- cleavage of the Ru(C4H6)(CO)–CO bond in gas-phase Ru(C4H6)(CO)2, ligand: butadiene: B2GP-PLYP-D3(BJ)//ωB97X-D3(BJ) (remark: not checked against measurements) bond dissociation energy at 0 K 2.05 eV
- gas-phase dissociation WO2(OMe) → WO(OMe) + O: PBE0-D3(BJ)//ωB97X-D3(BJ) (remark: not checked against measurements) bond dissociation energy at 0 K 7.06 eV
- gas-phase dissociation Hdmamp → (CH3)2NCHC(CH3)2OH + H, parent molecule: 1-dimethylamino-2-methyl-2-propanol: r²SCAN-D4//ωB97X-D3(BJ) (remark: not checked against measurements) bond dissociation energy at 0 K 3.68 eV
- cleavage of the HfCl3–NiPr2 bond in gas-phase HfCl3(NiPr2): B2GP-PLYP-D3(BJ)//ωB97X-D3(BJ) (remark: not checked against measurements) bond dissociation energy at 0 K 4.49 eV